Relaxed structures from a DFT study of these cases:
- MoOCl4 adsorbed on Si(110), with one H on each top Si atom
- the reaction Si-H* + MoOCl4 → Si-(MoOCl4·H)* on Si(110), with one H on each top Si atom
- the reaction Si-H* + MoOCl4 → Si-MoOCl3* + HCl on Si(110), with one H on each top Si atom
- the reaction Si-H* + MoOCl4 → Si-Cl* + MoHOCl3 on Si(110), with one H on each top Si atom
- the reaction MoOCl4 → MoOCl3* + Cl* (opening one of the surface's Si-Si bonds) on Si(110), with one H on each top Si atom

They can include metastable forms and reference structures, such as a clean host or a free molecule. Learned potentials proposed many of the starting structures, and made any amorphous part.

A slab (Cl4H24MoOSi60), relaxed in r2SCAN+rVV10 with the first 24 atoms held:
90
Lattice="11.531 0 0 0 10.8715 0 0 0 30" pbc="T T F"
H 0 0.874 6
H 3.844 0.874 6
H 7.687 0.874 6
H 1.922 3.203 6
H 5.766 3.203 6
H 9.609 3.203 6
H 0 6.31 6
H 3.844 6.31 6
H 7.687 6.31 6
H 1.922 8.639 6
H 5.766 8.639 6
H 9.609 8.639 6
Si 0 0 7.214
Si 3.844 0 7.214
Si 7.687 0 7.214
Si 1.922 4.077 7.214
Si 5.766 4.077 7.214
Si 9.609 4.077 7.214
Si 0 5.436 7.214
Si 3.844 5.436 7.214
Si 7.687 5.436 7.214
Si 1.922 9.513 7.214
Si 5.766 9.513 7.214
Si 9.609 9.513 7.214
Si 0.002 1.368 9.127
Si 3.837 1.365 9.117
Si 7.692 1.364 9.117
Si 1.922 2.73 9.13
Si 5.764 2.721 9.145
Si 9.609 2.727 9.132
Si 0.002 6.785 9.122
Si 3.845 6.79 9.148
Si 7.686 6.794 9.137
Si 1.913 8.144 9.124
Si 5.764 8.146 9.12
Si 9.622 8.142 9.12
Si 1.926 4.101 11.043
Si 9.607 4.099 11.044
Si 1.891 9.492 11.044
Si 5.76 9.509 11.026
Si 9.647 9.497 11.032
Si 3.813 10.826 10.988
Si 7.718 10.817 10.981
Si 0.003 0.036 11.061
Si 5.765 4.096 11.077
Si 0 5.451 11.055
Si 3.844 5.457 11.102
Si 7.687 5.453 11.077
Si 5.776 2.496 12.806
Si 3.784 1.294 12.889
Si 7.757 1.281 12.878
Si 0 1.444 12.971
Si 1.956 2.772 12.967
Si 9.574 2.771 12.973
Si 3.852 6.814 13.042
Si 7.668 6.833 12.985
Si 11.524 6.789 12.991
Si 1.912 8.159 12.987
Si 5.756 8.194 12.968
Si 9.614 8.167 12.971
Si 7.713 0.016 14.848
Cl 5.806 3.162 14.813
Si 3.826 0.018 14.853
Si 0.001 0.066 14.856
Si 1.986 4.114 14.909
Si 9.517 4.123 14.912
Si 11.522 5.392 14.887
Si 1.896 9.567 14.872
Si 5.769 9.589 14.859
Si 9.639 9.565 14.864
Si 7.838 5.8 15.099
Si 3.718 5.747 15.168
H 8.576 6.877 15.823
H 3.808 0.938 16.029
H 7.736 0.94 16.018
H 2.989 6.794 15.953
H 11.525 0.914 16.088
H 1.873 3.168 16.055
H 9.522 3.21 16.093
H 11.525 6.277 16.093
H 1.843 8.748 16.117
H 5.767 8.738 16.081
H 9.7 8.749 16.111
Si 5.808 5.676 16.353
H 5.799 6.958 17.125
Cl 4.088 3.389 17.768
Cl 8.154 5.118 18.267
Mo 6.095 4.138 18.528
Cl 6.974 2.06 18.819
O 5.564 5.029 19.823

A slab (Cl4H24MoOSi60), relaxed in r2SCAN+rVV10 with the first 24 atoms held:
90
Lattice="11.531 0 0 0 10.8715 0 0 0 30" pbc="T T F"
H 0 0.874 6
H 3.844 0.874 6
H 7.687 0.874 6
H 1.922 3.203 6
H 5.766 3.203 6
H 9.609 3.203 6
H 0 6.31 6
H 3.844 6.31 6
H 7.687 6.31 6
H 1.922 8.639 6
H 5.766 8.639 6
H 9.609 8.639 6
Si 0 0 7.214
Si 3.844 0 7.214
Si 7.687 0 7.214
Si 1.922 4.077 7.214
Si 5.766 4.077 7.214
Si 9.609 4.077 7.214
Si 0 5.436 7.214
Si 3.844 5.436 7.214
Si 7.687 5.436 7.214
Si 1.922 9.513 7.214
Si 5.766 9.513 7.214
Si 9.609 9.513 7.214
Si 3.84 1.365 9.122
Si 7.692 1.365 9.121
Si 11.529 1.373 9.121
Si 1.922 2.726 9.129
Si 9.608 2.727 9.127
Si 0 6.783 9.125
Si 3.846 6.792 9.133
Si 7.685 6.79 9.14
Si 1.912 8.143 9.121
Si 5.767 8.147 9.121
Si 9.618 8.143 9.122
Si 5.766 2.723 9.157
Si 1.925 4.084 11.049
Si 9.606 4.086 11.045
Si 1.884 9.511 11.026
Si 5.769 9.514 11.026
Si 9.644 9.504 11.033
Si 3.819 10.829 10.996
Si 7.714 10.831 10.995
Si 11.529 0.042 11.05
Si 5.765 4.102 11.102
Si 0 5.439 11.053
Si 3.835 5.45 11.068
Si 7.695 5.451 11.084
Si 5.763 2.49 12.841
Si 3.78 1.269 12.923
Si 7.75 1.272 12.922
Si 3.836 6.852 12.95
Si 0.001 1.424 12.973
Si 1.953 2.756 12.982
Si 9.581 2.755 12.973
Si 0.003 6.782 12.98
Si 7.692 6.835 12.988
Si 1.897 8.18 12.955
Si 5.768 8.187 12.955
Si 9.631 8.169 12.965
Si 11.526 0.054 14.867
Cl 5.768 3.039 14.948
Si 1.998 4.117 14.911
Si 9.563 4.101 14.907
Si 0.01 5.395 14.885
Si 1.88 9.542 14.873
Si 5.764 9.527 14.884
Si 9.643 9.54 14.874
Si 3.823 10.841 14.885
Si 7.704 10.844 14.884
Si 3.687 5.774 15.021
Si 7.86 5.743 15.072
H 3.109 6.828 15.906
Si 5.761 5.308 16.041
H 8.433 6.79 15.969
H 3.8 0.885 16.061
H 7.728 0.889 16.059
H 11.519 0.912 16.09
H 2.013 3.229 16.107
H 9.6 3.19 16.083
H 0.003 6.282 16.087
H 5.766 8.622 16.076
H 1.809 8.692 16.095
H 9.709 8.695 16.1
H 5.731 6.333 17.306
Cl 7.484 3.886 17.951
O 3.735 4.723 17.991
Mo 5.341 4.854 18.457
Cl 5.546 6.653 19.846
Cl 5.271 3.283 20.142
